Calculated properties

Cu9In2Ge (space group I4/mmm) (I4/mmm order with 67% unlike pairs) was studied in HSE06, where its computed band-gap energy equals 0.0 eV.
WTe3 (space group Cmcm, #63) (on the lattice of NbTe3) was studied in rVV10, where its density of states within about 0.2 eV of the Fermi energy equals 0.556 states/eV per atom, its VRH shear modulus G equals 19.34 GPa, its isotropic Young's modulus in the Voigt–Reuss–Hill (VRH) scheme equals 49.05 GPa and its Hill-averaged Poisson ratio equals 0.268.
Within PBEsol, Ag3Ni2Sc3 (space group P-62m, #189) is found to have a lowest optical-branch frequency at the BZ center (negative for an imaginary mode) of 82.50 cm-1.
InGa5AsBi5 (space group P3m1, #156) was studied in LDA, where its density of states within about 0.4 eV of the Fermi energy equals 0.106 states/eV per atom.
Within MACE-MPA-0 (machine-learned potential), ZrYBa2O6 (space group C2/m, #12) is found to have a V/N of 16 A^3/atom.
Within LDA, Au3Fe2Ge (space group P63/mmc, #194) is found to have a density of states within about 0.4 eV of the Fermi energy of 0.789 states/eV per atom, an electron spin polarization in an energy window around E_F of -60.15 % and a max. atomic spin moment m_s of 3.084 μB.
La3Zr3Pd8 (space group R3) was studied in PET-OMAD-S (machine-learned potential), where its formation energy per atom equals -0.7 eV/atom.
Within SevenNet-0 (machine-learned potential), Ag3CeSb2 (space group P-3m1, #164) is found to have a lowest optical-branch frequency at the BZ center (negative for an imaginary mode) of 52.94 cm-1.
Al3In3Sb2As4 (space group P3m1, #156) was studied in optB88-vdW, where its formation energy per atom equals -0.3 eV/atom.
CuRb2Po2 (space group Ibam, #72) (+1.5% biaxial strain in the (001) plane) was studied in r2SCAN, where its density of states within about 0.2 eV of the Fermi energy equals 0.907 states/eV per atom, its E(ε) − E(0) equals 1.685 meV atom⁻¹ and its direction-averaged in-plane stress σ_ip (positive for tension) equals 0.456 GPa.
Al5RhZr (space group P4/mmm, #123) was studied in SevenNet-l3i5 (machine-learned potential), where its bulk modulus B equals 105 GPa.
PbCu8Ca4GeAs6 (space group I-42m, #121) was studied in PET-OMAD-S (machine-learned potential), where its formation energy per atom equals -0.5 eV/atom.